Simulation summary

| formula | case | functional | remark | result |
|---|---|---|---|---|
| transition state for diffusion of H into the Si-terminated C54-TiSi2(111) surface | axes a < b < c, 1.5 H atoms/nm², between its most stable site up to 2.15 Å deep and that 2.15 to 4.3 Å deep | rev-vdW-DF2 | the clean surface is partly reconstructed | greatest distance moved by a host atom 0.25 Å; energy penalty for host lattice deformation 0.27 eV |
| (0001) face of ruthenium with 25% of its hcp hollows filled by oxygen in a 2×2 superstructure | O atom (bonded to C, and to Ru of the surface; accepting an H bond from O) of intact adsorbed acetylacetone (enol), θ = 0.99 nm⁻² | r2SCAN on r2SCAN+rVV10 geometries | - | ground-state partial charge on O from Bader analysis -1.19 e; Bader charge on O in the core-hole state, including the charge of the hole -0.75 e; adsorbate's uptake of Bader electrons in response to core ionisation (overstates the charge transfer) 0.68 |